Calculated properties

Si(100)-(2×1):F with one F per dimer atom, etch step (*Si)2(*SiF)SiF + HF(g) → (*Si)(*SiF)SiF2 + *SiH (HF breaking the Si-Si back bond; doped with As; As in place of a subsurface Si, two bonds from the site), 1.18 nm² slab model by r2SCAN+rVV10 (remark: a state is metallic, and so sensitive to the k-mesh; for very heavy doping, and the dopant's effect is uncertain by about 0.1 eV) -> vibrational zero-point correction to the product energy with respect to the infinitely separated reactants 0.02 eV
otherwise H-covered Si(110), reaction Si2H5* → SiH* + SiH4(g) (elimination from an adsorbed fragment; the group's SiH3 leaves with one of its own H atoms) at two bonded surface atoms (Ge-Si2H5 and Ge-H), 1.25 nm² cell by r2SCAN+rVV10 -> change in the reaction energy on including ZPE, with the products fully separated -0.07 eV